DFT results

According to DFT-LDA, CoNbGe2(100) surface in P4/nmm (12.9 Å thick film) has a calculated energy gap of 0.0 eV.
According to r2SCAN meta-GGA, a Si_Al center in AlB2N3 in P6_3mc (25% Si doping) has a cell length a of 2.719 Å, a length of lattice vector c of 13.70 Å, a mean dopant–neighbour distance over the 4 closest atoms of 1.840 Å and a ΔV/V (per-atom volumes) of -1.226 %.
According to PBEsol+SOC, rutile VO2 in P42/mnm has a magnetization M of 0.3 μ_B/atom.
According to HSEsol, HfZrTaSi6 in P2 has a mean density of states in a window of roughly ±0.4 eV centred on E_F of 0.218 states/eV per atom.
According to r2SCAN+rVV10, AuAl8(001) surface in I4/mmm (8.0 Å thick film) has a mean density of states in a window of roughly ±0.2 eV centred on E_F of 0.449 states/eV per atom.
According to DFT (PBEsol), the (110) surface of germanium dioxide (GeO2) in C2/m (11.3 Å thick film) has a surface energy of 1.8 J/m2.
At the optB86b-vdW level, a (0001) film of V2Ru (about 13 Å thick ({111} on the underlying cubic axes)) shows a calculated energy gap of 0.0 eV.
According to CAM-B3LYP, TiGeO4 in Pmc2_1 has a calculated largest eigenvalue gap in the neighborhood of the Fermi level of 7.732 eV and a calculated HOMO-LUMO gap of 7.732 eV.
According to HSE06 hybrid DFT, an Au_Co center (site 1 of 4) in Co4Si5 in P2_1/m (site fraction 1/16) has a mean density of states in a window of roughly ±0.4 eV centred on E_F of 0.106 states/eV per atom.
According to HSE06 hybrid DFT, BaCuAs(001) surface in P2_13 (13.2 Å thick film) has a calculated smallest direct gap of 1.529 eV.
At the HISS level, Cs2CuMnCl6(100) surface in I4/mmm (7.2 Å thick film) shows a calculated energy gap of 0.7 eV.
At the DFT (PBEsol) level, Al7GeC4O4 in Cm (small pair separation) (remark: doubtful) shows an E_int of the pair (< 0 for attraction) of -0.649 eV.